## m-HfO₂(010) with TiN(001) top and bottom electrodes and 3.7 additional O atoms per nm², Si on Hf's site (3.6 Å into the monoclinic HfO2(010) from the electrode's outer plane; nearest its centre are Si at 0.0 Å, O at 1.6 Å and O at 1.6 Å) in a stack
PBEsol on r²SCAN geometries results
remark: atoms' shifts narrowly missed their lab check; one small model of the interface; includes a wider rearrangement of the stack
initial-state Hf 4f binding-energy shift caused by the defect (one atom 3.5 Å from the defect's centre, the higher in value of 2 sorts there): 0.08 eV
initial-state Hf 4f binding-energy shift caused by the defect (one atom 3.6 Å from the defect's centre): 0.26 eV
initial-state Hf 4f binding-energy shift caused by the defect (one atom 3.7 Å from the defect's centre): -0.03 eV